{"compound": "Nb", "space_group": "Im-3m", "system": "Ir migration by the vacancy mechanism, on Nb's site, paired with a vacancy of Nb", "method": "RPBE on r2SCAN geometries", "remark": "not checked against measurements", "activation energy for migration in three dimensions [eV]": 1.79, "energy of the highest solute–vacancy exchange transition state above the lowest-energy solute–vacancy pair [eV]": 1.79, "solute–vacancy binding enthalpy at 0 K (positive when the pair is bound) [eV]": 0.25}
{"compound": "CH2CHCCH2 adsorbed on Mo(110) precovered with 8.0 O per nm²", "system": "1.12 nm² cell", "method": "rev-vdW-DF2", "remark": "the layer rearranges into a higher form than its reference, and a lower one may exist", "Bader net charge Q_ads [e]": -1.05, "work function change upon adsorption, ΔΦ [eV]": -0.29, "largest harmonic frequency of the adsorbed species [cm⁻¹]": 3066}
{"compound": "Ru(CH2CHCH2)2···SiH2Cl2 precursor complex on the gas-phase oxidative-addition pathway to Ru(CH2CHCH2)2(SiH2Cl)Cl", "system": "in the singlet electronic state", "method": "ωB97X-D3(BJ)", "relative entropy at 298 K and 1 bar (vs. separated reactants) [J/(mol K)]": -184.4, "length of the additional Ru-H bond between the two reactants [angstrom]": 1.64, "MBO of the extra Ru–H bond between the two reactants": 0.61, "sum of Hirshfeld charges on the atoms of the first reactant [e]": 0.26}
{"compound": "aminated monoclinic HfO2(001) bearing 3.8 μ-NH2 and 3.8 μ-OH per nm²", "system": "band of the bend of OH bonded to two Hf (the highest in wavenumber of 3 such; one mode per cell) at the reacting site after the step N-H* + HfCl4 → N-HfCl3* + HCl, cell area 1.1 nm²", "method": "rev-vdW-DF2", "remark": "such values missed their lab check in r2SCAN+rVV10; the product may have lower forms", "harmonic frequency [cm⁻¹]": 1251}